crystal; case; functional; remark; initial-state average ICOHP of the back bonds to Co left unbroken, for surface Si that gains 1 added S neighbors [eV]; average Si-Co back-bond ICOHP after surface modification (unbroken bonds, surface Si with 1 added S) [eV]
S-covered CoSi2(111), Si-Co-Si trilayer terminated (12.8 S per nm², starting from the bare surface); 1.10 nm² cell; r²SCAN+rVV10; "a rebuilt layer, which a real surface needn't reach; from a provisional projection"; -2.43; -2.06